Q: What does r2SCAN give for CaMgAuIn (C2/m)?
A: The worst-axis ρ0λ is 22.7 ×10⁻¹⁶ Ω m².

Q: What does r2SCAN give for Ni14NbHf (P4/mmm)?
A: The worst-axis ρ0λ is 27.6 ×10⁻¹⁶ Ω m² and the current spin polarisation P is 38 %.